{"formula": "bare cubic TaN(100), distorted", "case": "surface Ta atom (bonded to 5 N, and to Si of the adsorbate; 0.5 Å below the adsorbate-free surface's top heavy atom) beside intact adsorbed SiHCl3, coverage 0.65 per nm²", "xc": "PBEsol ΔSCF on r2SCAN+rVV10 geometries", "remark": "its lab check passed, but had no case like this; the thin slab distorts; the surface is metastable, as it has a lower form; partly dissociated, with a bond stretched by over 18%; the slab is probably too thin, so it may be 0.4 eV off; at best metastable, as a reacted form is lower", "tantalum 4f7/2 core-electron binding energy shift (ΔCEBE) from the same level in the substrate [eV]": -0.34}